First-principles data

1. MgBeCd4Zn2Te8 in Cm, #8: r²SCAN+SOC (remark: doubtful: it includes the strain energy of another functional's geometry) ΔH_mix relative to MgCd2ZnTe4 (P3m1) and BeCd2ZnTe4 (P3m1) -3.458 meV per atom